Computed values

Q: What does r2SCAN ΔSCF on r2SCAN+rVV10 geometries give for a Hf atom (in a molecule with no bond to the surface; bonded to 4 N) of intact adsorbed Hf(NEtMe)4 on amorphous SiO2 bearing 4.1 silicon-bound CH3 groups per square nanometer (0.69 nm⁻² coverage) (remark: not checked against measurements; one small patch, and a learned potential made the glass; less sure for a transition metal in a compound)?
A: The Hf 4f7/2 XPS chemical shift vs. Hf bonded to 4 N in TEMAHf vapor is -0.64 eV, the initial-state part of the Hf 4f7/2 shift (relative to Hf bonded to 4 N in gaseous Hf(NEtMe)4) is -0.09 eV and the final-state (screening) part of the Hf 4f7/2 shift (relative to Hf bonded to 4 N in gaseous Hf(NEtMe)4) is -0.55 eV.

Q: What does HSE06 ΔSCF on r2SCAN+rVV10 geometries give for a surface Hf atom (bonded to 5 O, and to F of the adsorbate; 2.0 Å below the adsorbate-free surface's top heavy atom) beside reacted NF3 (split into FN (on O) and 2 × F (on Hf)) on hydroxylated monoclinic HfO2(-111) surface (2.3 terminal OH/nm², 2.3 bridging OH/nm²) (0.76 nm⁻² coverage) (remark: its lab check passed, but had no case like this; other products may be lower; less sure for a transition metal in a compound)?
A: The ΔE_B(Hf 4f7/2) relative to the substrate line is 0.44 eV.

Task: estimate the HSE06 ΔSCF on r2SCAN+rVV10 geometries result for a Hf atom (in Cl2Hf; bonded to 2 Cl, and to 2 O of the surface) of the adsorbed product of the step O-H* + O-HfCl3* → (O)2HfCl2* + HCl (earlier: HfCl4 binds at O-H and loses Cl as HCl) on am-InGaZnO4 with a surface OH concentration of 6.9 per nm² (0.86 nm⁻² coverage) (remark: not checked against measurements; one small patch, and a learned potential made the glass; the surface is metastable, as it has a lower form; the product may have lower forms; less sure for a transition metal in a compound).
Answer: shift in Hf 4f7/2 core ionisation energy relative to hafnium attached to 4 Cl in HfCl4 gas -3.36 eV

Task: estimate the r2SCAN ΔSCF on r2SCAN+rVV10 geometries result for a Hf atom (in C9H17HfN2; bonded to 2 N and 5 C, and to N of the surface) of the adsorbed product of the step N-H* + HfCp(NMe2)3 → N-Hf(C5H5)(NMe2)2* + HNMe2 on β-Si3N4 (0001) facet functionalized with NH2 at 6.0/nm² and NH at 6.0/nm² (0.67 nm⁻² coverage) (remark: not checked against measurements; the product may have lower forms; less sure for a transition metal in a compound).
Answer: Hf 4f7/2 binding energy shift with respect to Hf coordinated by 3 N and 5 C in gas-phase CpHf(NMe2)3 -0.67 eV, initial-state part of the Hf 4f7/2 shift (relative to Hf bonded to 3 N and 5 C in gaseous HfCp(NMe2)3) 0.14 eV and final-state (screening) part of the Hf 4f7/2 shift (relative to Hf bonded to 3 N and 5 C in gaseous HfCp(NMe2)3) -0.81 eV